DFT results

DFT (r2SCAN) predicts that a S vacancy complexed with a W-on-Mo substitution (VS–WMo) in 2H-molybdenum disulphide in P6₃/mmc (2H polytype, at the measured lattice, charge 0, atom: S with 1 W at 2.38 Å and 2 Mo at 2.41 to 2.42 Å, 2.4 Å from the defect) has a ground-state partial charge on sulfur from Bader analysis of -0.63 e and a defect-induced change in the Bader charge on sulfur of -0.01 e. r2SCAN on r2SCAN+rVV10 geometries gives an S atom (in ClOS; bonded to O and Cl) of reacted SOCl2 (split into ClOS (on Si) and Cl (on Si)) on hydrogen-passivated Si(111) surface with one H per outermost Si atom (surface coverage 0.87 nm⁻²) (remark: other products may be lower; less sure, as electrons probably drifted into a level that the hole pulls down) a Bader charge on S in the core-hole state, including the charge of the hole of 0.71 e and a number of electrons gained by the adsorbate on core-hole formation from Bader analysis, which overestimates the charge transfer of 0.36. DFT (r2SCAN) predicts that S trapped at a vacancy of Al in PtAl2 in Fm-3m (S next to 4 Pt and 6 Al) has a Bader charge on S of -0.57 e and a QTAIM atomic basin volume of S of 19.0 Å^3. DFT (r2SCAN) predicts that a Zn vacancy complexed with an Ag-on-Zn substitution (VZn–AgZn) in zinc blende ZnS (defect charge of -1) has an atoms-in-molecules (AIM) charge of one sulfur atom 1.7 Å from the defect's center of -0.46 e, a q_Bader(S) averaged over 2 atoms 2.9 Å from the defect center of -0.90 e, a q_Bader(S) averaged over 2 atoms 3.1 Å from the defect center of -0.90 e, a q_Bader(Zn) averaged over 2 atoms 3.3 Å from the defect center of 0.93 e, an atoms-in-molecules (AIM) charge of one sulfur atom 3.3 Å from the defect's center of -0.49 e and an atoms-in-molecules (AIM) charge of one sulfur atom 4.1 Å from the defect's center of -0.90 e. DFT (r2SCAN) gives a Mo-on-W substitution complexed with a Cl-on-S substitution (MoW–ClS) in 2H-tungsten disulfide (2H polytype, at the measured lattice, charge +1, atom: S with 2 W at 2.39 Å and 1 Mo at 2.40 Å, 2.4 Å from the defect) a ground-state partial charge on sulfur from Bader analysis of -0.65 e and a defect-induced change in the Bader charge on sulfur of 0.03 e. DFT (r2SCAN) predicts that a S-on-C substitution complexed with a B-on-Si substitution (SC–BSi) in 4H-silicon carbide (4H polytype, charge +1, on the Si site with 4 C at 1.88 to 1.89 Å and the C site with 4 Si at 1.88 to 1.90 Å, atom: S with 1 B at 2.07 Å and 3 Si at 2.18 to 2.19 Å, part of the defect) has a ground-state partial charge on sulfur from Bader analysis of -1.48 e. DFT (r2SCAN) gives In on Hf's site next to S on O's site in monoclinic HfO2 in P21/c (charge +1, on the O site with 3 Hf at 2.04 to 2.14 Å, atom: S with 1 O at 1.71 Å, 1 In at 2.42 Å and 4 Hf at 2.51 to 3.32 Å, part of the defect) a ground-state partial charge on sulfur from Bader analysis of -0.09 e. DFT (r2SCAN) predicts that an extra S atom in amorphous Ru50Ta50 (in one cell, at the most stable site, with nearby atoms Ta 2.38, Ru 2.39, Ta 2.40, Ta 2.54, Ta 2.57, Ru 2.58, Ta 2.74, Ta 2.85 Å away) (remark: a learned potential made the glass) has a Bader charge on S of -1.29 e, an approximate volume change per added S atom of 13.2 Å^3 and a largest single-atom displacement in the host matrix (species: Ta) of 1.24 Å.